Crystal, Space group, Case, Theory, Remark, Result
Ca5Mg, C2/m, -, HSEsol, doubtful: it relaxed to a cell whose proportions differ from the given one's by over 8%, average DOS within approximately ±0.2 eV of the Fermi level 0.849 states/eV per atom
C2CrHf4Te, P-6m2, -, GGA-PBEsol, -, average DOS within approximately ±0.2 eV of the Fermi level 0.393 states/eV per atom; degree of spin polarisation around EF 20.35 %; largest local spin magnetic moment μ_spin 2.468 μ_B
AlCr4, I4/m, -, r²SCAN, -, average DOS within approximately ±0.2 eV of the Fermi level 0.605 states/eV per atom; shear modulus (VRH average) 132.8 GPa; E_Hill 335.2 GPa; elastic tensor component C11 410.2 GPa; elastic tensor component C12 141.8 GPa; elastic tensor component C13 145.6 GPa
NbAu2Zn, Fm-3m, on the lattice of NbRh2Zn, LDA, -, average DOS within approximately ±0.2 eV of the Fermi level 0.534 states/eV per atom; mean carrier speed at the Fermi energy 4.889 10⁵ m/s